Hf2N2S (Immm) | r2SCAN | static dielectric constant κ 25.9
Na8(HPO4)(PO4)2 (Pmn2_1) | r2SCAN | E_f -2.27 eV per atom
Nb-Os compound Nb3Os (P4/mmm) | r2SCAN | minimum over directions of the r2SCAN phonon-limited resistivity ρ at room temperature 6.37 μΩ-cm | r2SCAN electrical resistivity anisotropy ratio (max/min) 1.21 | Ziman resistivity ρe-ph at T = 77 K 0.80 μΩ-cm | temperature coefficient of the phonon-limited resistivity at room temperature in r2SCAN 0.38 % per K | Drude relaxation time at room temperature (r2SCAN) 18.4 fs | intraband plasma energy at the r2SCAN level 6.28 eV
niobium iron antimonide half-Heusler | r2SCAN | E_f -0.26 eV per atom